DFT results

1. Mn2FePtCu4 intermetallic (Pmm2): MACE-MPA-0 (machine-learned potential) shear modulus (Hill average) 59.53 GPa, Young's modulus (Hill average) 157.2 GPa, Poisson's ratio (Hill average) 0.320, longitudinal speed of sound in a polycrystal 4.805 km/s, transverse speed of sound in a polycrystal 2.472 km/s, elastic Debye temperature 349.6 K
2. SnSiO4 (P-3m1): rigid-ion Morse (force field) shear modulus (Hill average) 26.78 GPa, Young's modulus (Hill average) 73.23 GPa, elastic constant C11 120.9 GPa, elastic constant C12 64.16 GPa, elastic constant C13 70.31 GPa, elastic constant C33 201.4 GPa
3. W3Ti2 (C2/m): PET-MAD-S 1.6 (machine-learned potential) shear modulus (Hill average) 70.09 GPa, Young's modulus (Hill average) 187.4 GPa
4. In4NP3 (R3m): GFN1-xTB (tight binding) shear modulus (Hill average) 23.75 GPa, Young's modulus (Hill average) 63.55 GPa, elastic constant C11 102.3 GPa, elastic constant C12 49.11 GPa, elastic constant C13 43.91 GPa, elastic constant C33 109.7 GPa